First-principles data

| formula | system | theory | remark | result |
|---|---|---|---|---|
| amorphous InGaZnO_x (In/Ga/Zn molar ratio 4/1/1) | O atom (bonded to 4 In; 2.42 Å from the defect) at an O vacancy holding one H (charge +1; as H on metal; the missing O was bonded to 4 In; nearest metals In at 2.0 Å, In at 2.3 Å, In at 2.6 Å, In at 2.6 Å and In at 3.5 Å) | DFT (r2SCAN) | not checked against measurements; a learned potential made the glass; without the cell's charged background, about 0.2 eV higher per unit of positive charge; with the core hole its sign may differ | initial-state contribution to the O 1s binding energy shift from the average over O atoms in the defect-free film 0.17 eV; defect-induced initial-state shift in the O 1s binding energy of the same atom 0.34 eV |
| a-InGaZnO₄ cooled at a rate of 270 × 10¹² K/s | O atom (bonded to 2 Ga and 1 Zn; 3.04 Å from the defect) at an O vacancy (charge 0; the missing O was bonded to 2 In and 1 Ga; nearest metals In at 1.7 Å, In at 2.1 Å, Ga at 2.4 Å, Ga at 3.1 Å and Ga at 3.4 Å) | DFT (r2SCAN) | not checked against measurements; a learned potential made the glass; the structure isn't a minimum in HSE06; with the core hole its sign may differ | initial-state contribution to the O 1s binding energy shift from the average over O atoms in the defect-free film 0.04 eV; defect-induced initial-state shift in the O 1s binding energy of the same atom -0.03 eV |
| amorphous InGaZnO_x (In/Ga/Zn molar ratio 2/1/1) | O atom (neighbours In at 2.08 Å (which has 6 O), In at 2.16 Å (5 O), In at 2.26 Å (5 O), In at 2.26 Å (6 O)), defect-free, quenched sample 3 | DFT (r2SCAN) | not checked against measurements; a learned potential made the glass | initial-state contribution to the O 1s binding energy shift from the average over O atoms in the defect-free film 0.19 eV |
| amorphous In-Ga-Zn oxide (In:Ga:Zn = 5:1:6) | O atom (bonded to 3 In and 1 Zn; 3.32 Å from the defect) at interstitial H (charge -1; as H on metal; nearest metals Zn at 1.7 Å, Zn at 1.8 Å, In at 2.6 Å, In at 2.9 Å and Ga at 3.0 Å) | DFT (r2SCAN) | not checked against measurements; a learned potential made the glass; usually not the lowest form at this charge; without the cell's charged background, about 0.2 eV higher per unit of positive charge; with the core hole its sign may differ | initial-state contribution to the O 1s binding energy shift from the average over O atoms in the defect-free film 0.56 eV; defect-induced initial-state shift in the O 1s binding energy of the same atom 0.16 eV |
| amorphous InGaZnO_x (In/Ga/Zn molar ratio 1/1/4) | O atom (bonded to 1 In, 1 Ga and 1 Zn; 3.45 Å from the defect) at an O vacancy (charge +2; the missing O was bonded to 1 In and 3 Zn; nearest metals Zn at 2.0 Å, Zn at 2.3 Å, In at 2.4 Å, Zn at 2.6 Å and Zn at 3.3 Å) | DFT (r2SCAN) | not checked against measurements; a learned potential made the glass; without the cell's charged background, about 0.2 eV higher per unit of positive charge; with the core hole its sign may differ | initial-state contribution to the O 1s binding energy shift from the average over O atoms in the defect-free film 0.25 eV; defect-induced initial-state shift in the O 1s binding energy of the same atom 0.29 eV |
| amorphous InGaZnO_x (In/Ga/Zn molar ratio 2/1/2) | O atom (bonded to 2 In and 2 Zn; 2.79 Å from the defect) at an O vacancy holding one H (charge -1; as H on metal; the missing O was bonded to 2 Ga and 1 Zn; nearest metals Zn at 1.7 Å, Ga at 1.8 Å, Ga at 2.6 Å, Zn at 2.9 Å and In at 3.2 Å) | DFT (r2SCAN) | not checked against measurements; a learned potential made the glass; it may ionize in a larger cell; metals trap two of the electrons, and in HSE06 such forms are almost never as stable as charge +1; includes a lasting rearrangement of the glass; without the cell's charged background, about 0.2 eV higher per unit of positive charge; with the core hole its sign may differ | initial-state contribution to the O 1s binding energy shift from the average over O atoms in the defect-free film 0.42 eV; defect-induced initial-state shift in the O 1s binding energy of the same atom 0.34 eV |
| amorphous Ga-Zn-O with Ga:Zn = 5:1 | O atom (bonded to 2 Ga and 2 Zn; 3.36 Å from the defect) at an O vacancy (charge 0; the missing O was bonded to 3 Ga; nearest metals Ga at 1.5 Å, Ga at 1.9 Å, Ga at 2.5 Å, Ga at 3.1 Å and Ga at 3.5 Å) | DFT (r2SCAN) | not checked against measurements; a learned potential made the glass; with the core hole its sign may differ | initial-state contribution to the O 1s binding energy shift from the average over O atoms in the defect-free film 0.16 eV; defect-induced initial-state shift in the O 1s binding energy of the same atom -0.32 eV |
| amorphous InGaZnO_x (In/Ga/Zn molar ratio 5/1/3) | O atom (neighbours Zn at 2.01 Å (which has 4 O), In at 2.13 Å (5 O), In at 2.15 Å (5 O), Zn at 2.16 Å (4 O); 2.31 Å from the defect) at an O vacancy (charge +2; the missing O was bonded to 2 In, 1 Ga and 1 Zn; nearest metals In at 2.3 Å, In at 2.3 Å, Zn at 2.5 Å, Ga at 2.9 Å and In at 3.3 Å) | DFT (r2SCAN) | not checked against measurements; a learned potential made the glass; the structure isn't a minimum in HSE06; includes a lasting rearrangement of the glass; without the cell's charged background, about 0.2 eV higher per unit of positive charge; with the core hole its sign may differ | initial-state contribution to the O 1s binding energy shift from the average over O atoms in the defect-free film 0.21 eV; defect-induced initial-state shift in the O 1s binding energy of the same atom 0.48 eV |
| amorphous Ga2O3 | O atom (bonded to 3 Ga; 3.31 Å from the defect) at an O vacancy holding one H (charge +1; as H on metal; the missing O was bonded to 3 Ga; nearest metals Ga at 1.8 Å, Ga at 2.0 Å, Ga at 2.9 Å, Ga at 3.0 Å and Ga at 3.4 Å) | DFT (r2SCAN) | not checked against measurements; a learned potential made the glass; without the cell's charged background, about 0.2 eV higher per unit of positive charge; with the core hole its sign may differ | initial-state contribution to the O 1s binding energy shift from the average over O atoms in the defect-free film 0.48 eV; defect-induced initial-state shift in the O 1s binding energy of the same atom -0.27 eV |
| amorphous InGaZnO_x (In/Ga/Zn molar ratio 1/4/1) | O atom (bonded to 2 In and 1 Ga; 3.56 Å from the defect) at an O vacancy (charge +2; the missing O was bonded to 2 In and 1 Ga; nearest metals Ga at 2.2 Å, In at 2.5 Å, In at 2.6 Å, Ga at 3.1 Å and In at 3.4 Å) | DFT (r2SCAN) | not checked against measurements; a learned potential made the glass; without the cell's charged background, about 0.2 eV higher per unit of positive charge; with the core hole its sign may differ | initial-state contribution to the O 1s binding energy shift from the average over O atoms in the defect-free film -0.44 eV; defect-induced initial-state shift in the O 1s binding energy of the same atom 0.22 eV |
| amorphous InGaZnO_x (In/Ga/Zn molar ratio 2/3/1) | O atom (bonded to 3 In and 1 Zn; 3.09 Å from the defect) at interstitial H (charge -1; as H on metal; nearest metals Zn at 1.6 Å, Ga at 1.9 Å, Zn at 2.3 Å, Ga at 2.8 Å and Ga at 3.0 Å) | DFT (r2SCAN) | not checked against measurements; a learned potential made the glass; usually not the lowest form at this charge; without the cell's charged background, about 0.2 eV higher per unit of positive charge; with the core hole its sign may differ | initial-state contribution to the O 1s binding energy shift from the average over O atoms in the defect-free film 0.39 eV; defect-induced initial-state shift in the O 1s binding energy of the same atom -0.17 eV |
| amorphous In-Ga-O with In:Ga = 2:1 | O atom (bonded to 2 In and 2 Ga; 3.22 Å from the defect) at interstitial H (charge +1; as a hydroxyl; nearest metals In at 2.4 Å, In at 2.6 Å, In at 2.7 Å, In at 2.7 Å and Ga at 2.9 Å) | DFT (r2SCAN) | not checked against measurements; a learned potential made the glass; without the cell's charged background, about 0.2 eV higher per unit of positive charge; with the core hole its sign may differ | initial-state contribution to the O 1s binding energy shift from the average over O atoms in the defect-free film 0.10 eV; defect-induced initial-state shift in the O 1s binding energy of the same atom 0.22 eV |
| amorphous InGaZnO_x (In/Ga/Zn molar ratio 1/1/2) | O atom (bonded to 2 In and 1 Zn; 2.84 Å from the defect) at an O vacancy (charge 0; the missing O was bonded to 2 In and 2 Zn; nearest metals Zn at 1.7 Å, In at 2.0 Å, In at 2.1 Å, Zn at 2.4 Å and In at 3.2 Å) | DFT (r2SCAN) | not checked against measurements; a learned potential made the glass; with the core hole its sign may differ | initial-state contribution to the O 1s binding energy shift from the average over O atoms in the defect-free film -0.20 eV; defect-induced initial-state shift in the O 1s binding energy of the same atom -0.04 eV |
| amorphous In-Zn-O with In:Zn = 1:3 | O atom (bonded to 2 In and 2 Zn; 3.88 Å from the defect) at interstitial H (charge -1; as a hydroxyl; nearest metals Zn at 2.2 Å, Zn at 2.3 Å, In at 2.5 Å, In at 2.6 Å and In at 2.6 Å) | DFT (r2SCAN) | not checked against measurements; a learned potential made the glass; it may ionize in a larger cell; metals trap two of the electrons, and in HSE06 such forms are almost never as stable as charge +1; includes a lasting rearrangement of the glass; without the cell's charged background, about 0.2 eV higher per unit of positive charge; with the core hole its sign may differ | initial-state contribution to the O 1s binding energy shift from the average over O atoms in the defect-free film 0.09 eV; defect-induced initial-state shift in the O 1s binding energy of the same atom -0.09 eV |
| amorphous In-Zn oxide (In:Zn = 1:2) | O atom (bonded to 4 Zn; 3.54 Å from the defect) at an O vacancy holding one H (charge +1; as H on metal; the missing O was bonded to 2 In and 2 Zn; nearest metals Zn at 1.9 Å, In at 2.1 Å, In at 2.3 Å, Zn at 2.9 Å and Zn at 3.5 Å) | DFT (r2SCAN) | not checked against measurements; a learned potential made the glass; without the cell's charged background, about 0.2 eV higher per unit of positive charge; with the core hole its sign may differ | initial-state contribution to the O 1s binding energy shift from the average over O atoms in the defect-free film 0.48 eV; defect-induced initial-state shift in the O 1s binding energy of the same atom 0.09 eV |
| amorphous InGaZnO_x (In/Ga/Zn molar ratio 4/2/3) | O atom (bonded to 2 In and 1 Ga; 2.96 Å from the defect) at an O vacancy holding one H (charge -1; as H on metal; the missing O was bonded to 1 In, 1 Ga and 1 Zn; nearest metals Zn at 1.8 Å, In at 1.8 Å, In at 2.8 Å, In at 2.9 Å and Ga at 3.1 Å) | DFT (r2SCAN) | not checked against measurements; a learned potential made the glass; metals trap two of the electrons, and in HSE06 such forms are almost never as stable as charge +1; without the cell's charged background, about 0.2 eV higher per unit of positive charge; with the core hole its sign may differ | initial-state contribution to the O 1s binding energy shift from the average over O atoms in the defect-free film 0.02 eV; defect-induced initial-state shift in the O 1s binding energy of the same atom -0.04 eV |
| amorphous In-Ga-Zn oxide (In:Ga:Zn = 3:1:2) | O atom (bonded to 2 In, 1 Ga and 1 Zn; 3.45 Å from the defect) at interstitial H (charge -1; as H on metal; nearest metals Zn at 1.6 Å, Zn at 1.7 Å, Ga at 3.1 Å, In at 3.3 Å and In at 3.3 Å) | DFT (r2SCAN) | not checked against measurements; a learned potential made the glass; usually not the lowest form at this charge; without the cell's charged background, about 0.2 eV higher per unit of positive charge; with the core hole its sign may differ | initial-state contribution to the O 1s binding energy shift from the average over O atoms in the defect-free film 0.17 eV; defect-induced initial-state shift in the O 1s binding energy of the same atom -0.01 eV |
| amorphous Ga-Zn-O with Ga:Zn = 1:5 | O atom (bonded to 1 Ga and 2 Zn; 3.00 Å from the defect) at interstitial H (charge -1; as a hydroxyl; nearest metals Zn at 2.5 Å, Zn at 2.6 Å, Zn at 2.7 Å, Zn at 3.0 Å and Zn at 3.0 Å) | DFT (r2SCAN) | not checked against measurements; a learned potential made the glass; it may ionize in a larger cell; metals trap two of the electrons, and in HSE06 such forms are almost never as stable as charge +1; without the cell's charged background, about 0.2 eV higher per unit of positive charge; with the core hole its sign may differ | initial-state contribution to the O 1s binding energy shift from the average over O atoms in the defect-free film -0.47 eV; defect-induced initial-state shift in the O 1s binding energy of the same atom -0.02 eV |
| amorphous InGaZnO_x (In/Ga/Zn molar ratio 3/1/1) | O atom (bonded to 2 In and 1 Zn; 3.11 Å from the defect) at interstitial H (charge -1; as a hydroxyl; nearest metals Ga at 2.4 Å, Zn at 2.7 Å, Ga at 2.8 Å, Zn at 2.8 Å and Zn at 3.0 Å) | DFT (r2SCAN) | not checked against measurements; a learned potential made the glass; it may ionize in a larger cell; metals trap two of the electrons, and in HSE06 such forms are almost never as stable as charge +1; includes a lasting rearrangement of the glass; without the cell's charged background, about 0.2 eV higher per unit of positive charge; with the core hole its sign may differ | initial-state contribution to the O 1s binding energy shift from the average over O atoms in the defect-free film -0.61 eV; defect-induced initial-state shift in the O 1s binding energy of the same atom -0.28 eV |
| amorphous In-Ga-Zn oxide (In:Ga:Zn = 2:2:1) | O atom (bonded to 1 In, 2 Ga and 1 Zn; to 1 In and 3 Ga without the defect; 2.85 Å from the defect) at interstitial H (charge +1; as a hydroxyl; nearest metals Zn at 2.5 Å, Zn at 2.6 Å, Ga at 2.7 Å, In at 2.7 Å and In at 2.9 Å) | DFT (r2SCAN) | not checked against measurements; a learned potential made the glass; without the cell's charged background, about 0.2 eV higher per unit of positive charge; with the core hole its sign may differ | initial-state contribution to the O 1s binding energy shift from the average over O atoms in the defect-free film 0.00 eV; defect-induced initial-state shift in the O 1s binding energy of the same atom -0.30 eV |
| amorphous In-Zn-O with In:Zn = 1:1 | O atom (bonded to 1 In and 3 Zn; 2.78 Å from the defect) at an O vacancy holding one H (charge -1; as H on metal; the missing O was bonded to 3 In and 1 Zn; nearest metals In at 1.7 Å, In at 2.3 Å, In at 2.5 Å, In at 2.5 Å and Zn at 3.5 Å) | DFT (r2SCAN) | not checked against measurements; a learned potential made the glass; it may ionize in a larger cell; metals trap two of the electrons, and in HSE06 such forms are almost never as stable as charge +1; without the cell's charged background, about 0.2 eV higher per unit of positive charge; with the core hole its sign may differ | initial-state contribution to the O 1s binding energy shift from the average over O atoms in the defect-free film -0.51 eV; defect-induced initial-state shift in the O 1s binding energy of the same atom -0.30 eV |
| amorphous In-Ga-Zn oxide (In:Ga:Zn = 1:2:1) | O atom (neighbours Ga at 1.83 Å (which has 4 O), Ga at 1.91 Å (4 O), Zn at 2.02 Å (4 O); 2.09 Å from the defect) at an O vacancy holding one H (charge +1; as H on metal; the missing O was bonded to 1 In, 2 Ga and 1 Zn; nearest metals Ga at 1.8 Å, Ga at 2.1 Å, In at 2.2 Å, Zn at 2.4 Å and Zn at 3.6 Å) | DFT (r2SCAN) | not checked against measurements; a learned potential made the glass; without the cell's charged background, about 0.2 eV higher per unit of positive charge; with the core hole its sign may differ | initial-state contribution to the O 1s binding energy shift from the average over O atoms in the defect-free film 0.01 eV; defect-induced initial-state shift in the O 1s binding energy of the same atom 0.95 eV |
| amorphous In-Ga-Zn oxide (In:Ga:Zn = 3:2:1) | O atom (bonded to 2 In and 1 Ga; 2.47 Å from the defect) at an O vacancy (charge +2; the missing O was bonded to 3 In and 1 Ga; nearest metals In at 2.1 Å, In at 2.5 Å, In at 2.5 Å, Ga at 2.8 Å and Ga at 3.7 Å) | DFT (r2SCAN) | not checked against measurements; a learned potential made the glass; without the cell's charged background, about 0.2 eV higher per unit of positive charge; with the core hole its sign may differ | initial-state contribution to the O 1s binding energy shift from the average over O atoms in the defect-free film 0.41 eV; defect-induced initial-state shift in the O 1s binding energy of the same atom 0.28 eV |
| amorphous InGaZnO_x (In/Ga/Zn molar ratio 10/1/1) | O atom (bonded to 4 In; 2.60 Å from the defect) at an O vacancy holding one H (charge +1; as H on metal; the missing O was bonded to 4 In; nearest metals In at 2.2 Å, In at 2.2 Å, In at 2.5 Å, In at 3.1 Å and Zn at 3.4 Å) | DFT (r2SCAN) | not checked against measurements; a learned potential made the glass; without the cell's charged background, about 0.2 eV higher per unit of positive charge; with the core hole its sign may differ | initial-state contribution to the O 1s binding energy shift from the average over O atoms in the defect-free film 0.34 eV; defect-induced initial-state shift in the O 1s binding energy of the same atom 0.16 eV |
| amorphous InGaZnO_x (In/Ga/Zn molar ratio 1/3/6) | O atom (bonded to 1 In and 3 Zn; 3.87 Å from the defect) at interstitial H (charge +1; as a hydroxyl; nearest metals Zn at 2.2 Å, Zn at 2.4 Å, Zn at 2.4 Å, Ga at 2.6 Å and Zn at 2.8 Å) | DFT (r2SCAN) | not checked against measurements; a learned potential made the glass; includes a lasting rearrangement of the glass; without the cell's charged background, about 0.2 eV higher per unit of positive charge; with the core hole its sign may differ | initial-state contribution to the O 1s binding energy shift from the average over O atoms in the defect-free film -0.20 eV; defect-induced initial-state shift in the O 1s binding energy of the same atom 0.02 eV |
| amorphous In-Ga-O with In:Ga = 1:5 | O atom (bonded to 1 In and 2 Ga; 3.41 Å from the defect) at interstitial H (charge -1; as a hydroxyl; nearest metals Ga at 2.6 Å, Ga at 2.6 Å, In at 2.8 Å, Ga at 3.1 Å and Ga at 3.1 Å) | DFT (r2SCAN) | not checked against measurements; a learned potential made the glass; metals trap two of the electrons, and in HSE06 such forms are almost never as stable as charge +1; without the cell's charged background, about 0.2 eV higher per unit of positive charge; with the core hole its sign may differ | initial-state contribution to the O 1s binding energy shift from the average over O atoms in the defect-free film -0.52 eV; defect-induced initial-state shift in the O 1s binding energy of the same atom -0.41 eV |
| amorphous In-Ga-O with In:Ga = 1:1 | O atom (bonded to 2 In and 2 Ga; to 1 In and 2 Ga without the defect; 3.51 Å from the defect) at an O vacancy holding two H (charge +2; as one H on metal and a hydroxyl; the missing O was bonded to 1 In and 2 Ga; nearest metals Ga at 1.8 Å, Ga at 1.9 Å, In at 2.4 Å, Ga at 3.4 Å and In at 3.8 Å) | DFT (r2SCAN) | not checked against measurements; a learned potential made the glass; without the cell's charged background, about 0.2 eV higher per unit of positive charge; with the core hole its sign may differ | initial-state contribution to the O 1s binding energy shift from the average over O atoms in the defect-free film 0.53 eV; defect-induced initial-state shift in the O 1s binding energy of the same atom 0.51 eV |